A neutral H interstitial in ZrFe (Pm-3m) (32-atom cell, Zr-rich) was studied in r2SCAN (remark: doubtful: the cells may be in different spin or electronic states, so their differences needn't come from the stated change), where its formation energy equals -1.17 eV.